Calculated properties

Formula; Space group; System; Method; Remark; Result
Li5Sn2; #166; r2SCAN structure; HSE06; -; "product ρλ of resistivity and mean free path (constant mean free path, along a) 23.8 ×10⁻¹⁶ Ω m²; product ρλ of resistivity and mean free path (constant mean free path, along c) 29.0 ×10⁻¹⁶ Ω m²; product ρλ of resistivity and mean free path (constant mean free path, from the conductivity's mean over directions) 25.3 ×10⁻¹⁶ Ω m²"
amorphous HfO2 surface with an OH density of 6.7 nm⁻²; -; "reaction O-H* + Ru(EtCp)2 → O-Ru(EtCp)* + EtCpH (Ru(EtCp)2 = bis(ethylcyclopentadienyl)ruthenium) at a full inhibitor layer of ethanol (bound by EtOH + OH* → C2H5O* + H2O; 5.9 per nm²), less one molecule per cell,, 1.19 nm² cell, gas at 10 Pa"; transition-state theory on optB88-vdW//r2SCAN+rVV10; "not checked against measurements; one patch of a glass that a learned potential made; with estimated vibrations"; "Arrhenius activation energy of desorption of the gaseous product (250 °C) 0.81 eV; log10 of the rate constant of desorption of the gaseous product in s⁻¹ (250 °C) 10.9"
4H-carborundum; -; B–vacancy complex (BSi–VSi), on the hexagonal site of Si and the hexagonal site of Si, net spin 1 μB at charge 0 and 0 μB at charge -1; r2SCAN; "the same atoms are lower as another defect; may be a broken-symmetry spin state; the spin is unsure; such values missed their lab check"; emission width at 0 K (electron capture at charge 0) 0.39 eV
aqueous oxidation of the Si-Si bond of Si(OH)-Si under the dimer of a nine-atom cage cut from Si(100) and capped with H (a cluster model of silicon) by peracetic acid; -; 3 further explicit waters, etchant at 1 mol/L, multistep oxidation; ωB97M-V/C-PCM//B3LYP-D4; this method missed its lab check; "Gibbs energy barrier at 25 °C (largest rise from the reactants or any minimum reached first) 91.4 kJ/mol; log10 of the Eyring rate per bond in s⁻¹ (25 °C, 1 mol/L of etchant) -3.2"
formation of [WOF2(OH)(H2O)2] and H2O from [WOF(OH)2(H2O)2] and HF in aqueous solution; -; -; PBE0-D3(BJ)/SMD//B3LYP-D4 with no outer waters; not checked against measurements, and ωB97M-V/SMD's mean absolute error on binding constants is 8.1 log units; log10 of the equilibrium constant at 25 °C 5.1
densified glassy SiO2; -; one CO molecule; transition-state theory on r2SCAN+rVV10; "not checked against measurements; the glass is a bond-switching model; uncertain by an order of magnitude or more; a real film may be far more permeable"; "log10 of the permeability in mol/(m s Pa) (dilute gas, 25 °C, median over 5 cells) -48.0; log10 of the permeability in mol/(m s Pa) (dilute gas, 200 °C, median over 5 cells) -36.2; log10 of the permeability in mol/(m s Pa) (dilute gas, 400 °C, median over 5 cells) -30.1; log10 of the permeability in mol/(m s Pa) (dilute gas, 900 °C, median over 5 cells) -23.9"
aqueous Ga-P scission with HCl as the etching species (Ga(OH)2(H2O)-PH2 cluster for GaP); -; 3 further explicit waters, etchant at 1 mol/L, its parts already together, a path on which the metal first binds the new group; ωB97M-V/SMD//B3LYP-D4; "this method missed its lab check; the change with temperature is unreliable; the metal has fewer neighbors than in many solids, so may react far more easily than its film; the metal may hold too few waters; ωB97M-V's barriers on metals are below measured ones"; "Gibbs energy barrier at 80 °C (largest rise from the reactants or any minimum reached first) 74.8 kJ/mol; log10 of the Eyring rate per bond in s⁻¹ (80 °C, 1 mol/L of preassociated etchant) 1.8"
zinc-blende GeSi; -; Hf atom occupying a Si lattice site (HfSi), ordered model, neutral, 1e20 defects/cm³; HSE06 (partly with r2SCAN force constants) + T-matrix and Boltzmann transport; "the same calculation in r2SCAN missed its lab check; from a small supercell, whose images affect the defect strongly; the real, disordered material conducts heat much less well"; "reduction of the lattice thermal conductivity at 300 K 76 %; added thermal resistivity at 300 K 24 m K/kW"
an adlayer of atomic C on Rh(211); -; 1.07 nm² cell; rev-vdW-DF2; "the surface itself rearranges; lies above a mixture of thinner and denser layers in rev-vdW-DF2"; mean formation energy per adsorbate (15.0 per nm², against CH4(g) and H2(g)) 2.00 eV
gaseous dichlorodimethylsilane (SiMe2Cl2); -; "C atom (bonded to 3 H and Si; one of 2 alike), isolated molecule"; r2SCAN ΔSCF on r2SCAN+rVV10 geometries; -; "core-level C 1s binding energy (from the vacuum level, calibrated to one measured line) 290.52 eV; core-level C 1s binding-energy shift (relative to C bonded to 4 H in gaseous CH4) -0.32 eV; initial-state part of the C 1s shift (relative to C bonded to 4 H in gaseous CH4) 0.54 eV; final-state (screening) part of the C 1s shift (relative to C bonded to 4 H in gaseous CH4) -0.86 eV"
hydrogenated a-SiCN containing 39 atom % H (Si36N22C28H54 supercell); -; reaction Si-CH3 + H2 → Si-H + CH4 of one molecule with one Si-CH3 bond, at one 1.87 Å bond picked as typical, with the attacked Si bonded to 1 H and 3 C, and the leaving C to 3 H and 1 Si at angles of 105°, 113° and 114° to the bond, in the product; r2SCAN+rVV10; the glass is a bond-switching model; "Bader charge of the attacked Si 2.70 e; Bader charge of the molecule's attacking H -0.66 e"
amorphous In-Ga-Zn oxide (In:Ga:Zn = 1:3:6); -; O atom (bonded to 4 Zn at 1.92 to 2.14 Å), defect-free, quenched sample 4; r2SCAN with semicore states; "such values missed their lab check; a learned potential made the glass"; quadrupole coupling C_Q of ¹⁷O -1.35 MHz
boron nitride (BN); #216; intrinsic stacking fault (ISF) on (111), under 3% compressive strain along the plane's normal, counting the work against that constant stress; LDA on r2SCAN geometries; -; step in an electron's potential energy across the fault (going towards the cation face) 0.088 eV
initially clean RuAl(110) after adsorption of 16.0 Br atoms per nm²; -; 1.00 nm² cell; r2SCAN+rVV10; "a rebuilt layer, which a real surface needn't reach; r2SCAN+rVV10's magnetism here may be an artefact"; "mean Bader charge (added Br bonded to 1 Al) -0.76 e; mean Br-Al bond length (added Br bonded to 1 Al) 2.264 Å"
low-density a-InGaZnO4 model with ρ = 4.75 g·cm⁻³; -; O atom (bonded to 1 In, 1 Ga and 2 Zn at 1.85 to 2.42 Å), defect-free, quenched sample 6; r2SCAN with semicore states; "such values missed their lab check; a learned potential made the glass"; quadrupole coupling C_Q of ¹⁷O 2.60 MHz
prereaction complex for the insertion MoCl4(g) + SiF2(g) → Mo(SiClF2)Cl3(g); -; triplet; ωB97X-D3(BJ); -; "Mo-Cl distance (bond that the reaction breaks) 2.30 Å; Mo-Cl Mayer bond order (bond that the reaction breaks) 0.87; Mo-Si distance (bond that the reaction forms) 3.39 Å; Mo-Si Mayer bond order (bond that the reaction forms) 0.05; Si-Cl distance (bond that the reaction forms) 2.66 Å; Si-Cl Mayer bond order (bond that the reaction forms) 0.32"